Calculated properties

LDA gives a (1 1 0) slab of CaF2-type NiSi₂ (5.8 Å film) (remark: doubtful: it includes the strain energy of another functional's geometry) a surface energy σ of 1.7 J m⁻².
EAM (force field) gives a (0 1 0) slab of ZrTaMo (space group Cmmm) (13.9 Å film) a surface energy σ of 1.8 J m⁻².